Computed values

the learned potential PET-MAD (on structures that it relaxed and DFT didn't) gives orthorhombic MoNbIn₂S₄ [No. 25] (ion: In, by: vacancy) a diffusion barrier of indium vacancies along the easiest route, computed with a machine-learning force field (MLFF) of 0.03 eV.